Simulation summary

CuSO₄ (space group No. 2); r2SCAN; E_f -1.20 eV per atom [lab value: CuSO4 (Pnma): formation enthalpy -771.4 kJ/mol (298 K)]
C₃₂H₃₂N₂O₂ (space group No. 2); r2SCAN+rVV10; E_f -0.06 eV per atom
Sr₈Pt₂Au₃ (space group No. 65); r2SCAN; E_f -0.67 eV per atom
Tl₂PaSn₂S₆ (space group No. 12); r2SCAN+rVV10; E_f -0.87 eV per atom
Tl₃Mg₂F₇ (space group No. 139); r2SCAN; E_f -2.88 eV per atom
Sc₂Pd₃Ga (space group No. 164); r2SCAN; E_f -0.88 eV per atom
CdSb₂S₃Br₂ (space group No. 12); r2SCAN+rVV10; E_f -0.59 eV per atom
KAcS₂ (space group No. 166); r2SCAN+rVV10; E_f -2.19 eV per atom
Y₄Pd₂Zn₅ (space group No. 10); r2SCAN; E_f -0.50 eV per atom
Sr₂AgZn₄Si₃ (space group No. 115); r2SCAN; E_f -0.32 eV per atom
Na₂Ga₃Sb₃ (space group No. 62); r2SCAN+rVV10; E_f -0.35 eV per atom
La₃PdO (space group No. 62); r2SCAN; E_f -1.55 eV per atom
YMgPd2Ga2 (space group P-3m1); r2SCAN; E_f -0.77 eV per atom
MnNi₅Sb (space group No. 123); r2SCAN; E_f -0.09 eV per atom
CeTe (space group Fm-3m); r2SCAN+rVV10; E_f -1.69 eV per atom [lab value: formation enthalpy -336 kJ/mol (calorimetry)]
Sr2Cu3ZnGe4 (space group P-4m2); r2SCAN; E_f -0.39 eV per atom